Simulation summary

Calculations on the reaction [C4H12NSi]H* + MoO2Cl2 → [C4H12NSi]MoO2Cl* + HCl at a full inhibitor layer of bis(dimethylamino)dimethylsilane (bound by SiMe2(NMe2)2 + 2 H* → SiC4H13N* + C2H7N; 2.0 per nm²) on amorphous WO<sub>3</sub> with 4.1 × 10¹⁴ OH/cm² (model of W native oxide) (1.46 nm² surface unit cell, gas-phase pressure of 10 Pa) with transition-state theory on rev-vdW-DF2//r²SCAN+rVV10 (remark: not checked against measurements; a product has no bond to the surface, and might desorb; from a constrained structure, not a true saddle; one patch of a glass that a learned potential made; other bonds change too; the reference layer relaxed to a lower form; with estimated vibrations) yield a log10 of the net rate per site in s⁻¹, ignoring competing reactions (250 °C) of -1.7, a log10 of the net rate per site in s⁻¹, ignoring competing reactions (400 °C) of -1.5 and a log10 of the net rate per site in s⁻¹, ignoring competing reactions (550 °C) of -1.3.
With hybrid DFT (HSE06), we obtain for S replacing one Se atom in isolated 1L pentagonal PdSe<sub>2</sub> (remark: such sites, shapes and spins missed their lab check) a net spin moment (charge 0) of 0.0 μB, a distance from the S atom to its nearest neighbour, Se (charge 0) of 2.24 Å, a Bader charge of the S atom (charge 0) of -0.34 e, a net spin moment (charge -1) of 1 μB, a distance from the S atom to its nearest neighbour, Pd (charge -1) of 2.30 Å and a Bader charge of the S atom (charge -1) of -0.40 e.
Calculations on gaseous RuI3 (name: ruthenium triiodide) with CCSD(T)//ωB97X-D3(BJ) (remark: not checked against measurements) yield a vertical ionization energy of 8.35 eV and an adiabatic electron affinity of 3.75 eV.
Calculations on an O atom (neighbours Zn at 1.97 Å (which has 4 O), Zn at 1.98 Å (4 O), Zn at 2.00 Å (3 O), In at 2.14 Å (5 O); 3.66 Å from the defect) at an O vacancy (charge 0; the missing O was bonded to 1 In and 3 Zn; nearest metals Zn at 1.6 Å, Zn at 1.7 Å, In at 2.2 Å, Zn at 2.6 Å and Zn at 3.1 Å) in amorphous In-Zn-O with In:Zn = 1:5 with LAK on r²SCAN geometries (remark: such values missed their lab check; a learned potential made the glass) yield a quadrupole coupling C_Q of ¹⁷O of -3.02 MHz and a field-gradient asymmetry η of 0.50.